Computed values

When a (100)-oriented surface of Na₂CrO₄ (I4̄2m) (8.3 Å thick film) is calculated with r²SCAN+rVV10, the surface energy is 0.4 J/m².

When Al₃B₂N₄P (Imm2) is calculated with LAK (remark: doubtful: it includes the strain energy of another functional's geometry), the formation energy is -0.9 eV per atom.